Simulation summary

[r2SCAN] Nb4N2PAs [P-6m2]: density of states within about 0.2 eV of the Fermi level = 0.468 states/eV per atom
[LDA] Ta2SiB [P63/mmc], on the lattice of Ta2GaB: density of states within about 0.2 eV of the Fermi level = 0.339 states/eV per atom
[HSEsol] Y2NiZnSi2 [Pmm2], at 10 GPa: density of states within about 0.2 eV of the Fermi level = 0.368 states/eV per atom
[r2SCAN-L] AgSi [P21/m], on the lattice of MgSi: density of states within about 0.2 eV of the Fermi level = 0.208 states/eV per atom, mean Fermi velocity = 8.982 10⁵ m/s
[HSE06] Sn2Mg2Sr [I4/mmm]: density of states within about 0.2 eV of the Fermi level = 0.243 states/eV per atom
[r2SCAN] TiPdAl [P63/mmc]: density of states within about 0.2 eV of the Fermi level = 0.708 states/eV per atom
[LDA] Ni3Hf [Pm-3m], lattice fixed to that of HfIr3 (remark: doubtful: the average over energy may be far from the value at the Fermi level itself, and can even change the other way): density of states within about 0.2 eV of the Fermi level = 0.750 states/eV per atom
[HSE06] GaMnV [I4mm], -0.75% [001] uniaxial strain: density of states within about 0.2 eV of the Fermi level = 0.560 states/eV per atom, mean Fermi velocity = 4.198 10⁵ m/s, energy relative to the unstrained cell = 0.426 meV/atom, uniaxial stress, positive in tension = -1.555 GPa
[r2SCAN+D3(BJ)] SnPtTe3S [P3m1], -1% [11-20] uniaxial strain: density of states within about 0.2 eV of the Fermi level = 0.331 states/eV per atom, energy relative to the unstrained cell = 0.417 meV/atom, uniaxial stress, positive in tension = -0.622 GPa
[PBEsol] Pt2Ge [I4/mmm], lattice fixed to that of Pt2Si: density of states within about 0.2 eV of the Fermi level = 0.251 states/eV per atom, mean Fermi velocity = 10.35 10⁵ m/s, Drude plasma energy (mean over directions) = 7.085 eV, Drude plasma energy (in the basal plane) = 5.871 eV, Drude plasma energy (along c) = 9.036 eV, resistivity times mean free path, ρλ (mean over directions) = 11.09 10⁻¹⁶ Ω m²
[HSE12s] LiAu3Lu4 [P4/mmm]: density of states within about 0.2 eV of the Fermi level = 0.478 states/eV per atom
[HSE06] Zn2Ag2MgSr [P-3m1]: density of states within about 0.2 eV of the Fermi level = 0.382 states/eV per atom
[optB86b-vdW] PdHf4 [I4/mmm], lattice fixed to that of Ti4Pd: density of states within about 0.2 eV of the Fermi level = 0.781 states/eV per atom
[LDA (VWN)] WV [Fd-3m]: density of states within about 0.2 eV of the Fermi level = 0.897 states/eV per atom, mean Fermi velocity = 5.178 10⁵ m/s
[r2SCAN+D3(BJ)-ATM+SOC] HfPdCuIn [F-43m]: density of states within about 0.2 eV of the Fermi level = 0.361 states/eV per atom, mean Fermi velocity = 5.413 10⁵ m/s
[r2SCAN] AgZr2Si [P4/mmm]: density of states within about 0.2 eV of the Fermi level = 0.730 states/eV per atom, mean Fermi velocity = 3.889 10⁵ m/s, Drude plasma energy (mean over directions) = 4.518 eV, Drude plasma energy (in the basal plane) = 5.152 eV, Drude plasma energy (along c) = 2.855 eV, resistivity times mean free path, ρλ (mean over directions) = 11.72 10⁻¹⁶ Ω m²
[r2SCAN] GaZn2BaGe [I-4m2]: density of states within about 0.2 eV of the Fermi level = 0.406 states/eV per atom, Drude plasma energy (mean over directions) = 5.339 eV, Drude plasma energy (in the basal plane) = 6.021 eV, Drude plasma energy (along c) = 3.607 eV, resistivity times mean free path, ρλ (mean over directions) = 13.90 10⁻¹⁶ Ω m², resistivity times mean free path, ρλ (in the basal plane) = 11.15 10⁻¹⁶ Ω m²
[r2SCAN+SOC] W4V5 [P-3m1]: density of states within about 0.2 eV of the Fermi level = 0.944 states/eV per atom
[r2SCAN] RhCu2 [Fd-3m]: density of states within about 0.2 eV of the Fermi level = 0.938 states/eV per atom, spin polarisation near the Fermi level = -68.60 %, largest spin moment on one atom = 0.655 μB
[HSE06] AlCu [Pmmm], lattice fixed to that of PtAl: density of states within about 0.2 eV of the Fermi level = 0.328 states/eV per atom
[HISS+SOC] Au2BaGe2 [I4/mmm]: density of states within about 0.2 eV of the Fermi level = 0.295 states/eV per atom
[r2SCAN+SOC] NiGe [Pmmn]: density of states within about 0.2 eV of the Fermi level = 0.301 states/eV per atom, mean Fermi velocity = 4.987 10⁵ m/s
[rMS-RPBEl] TaAuNi2 [I4/mmm], on the lattice of TaRhNi2: density of states within about 0.2 eV of the Fermi level = 0.732 states/eV per atom, mean Fermi velocity = 2.667 10⁵ m/s, largest spin moment on one atom = 0.000 μB
[r2SCAN] Nb3As [Pm-3n]: density of states within about 0.2 eV of the Fermi level = 0.507 states/eV per atom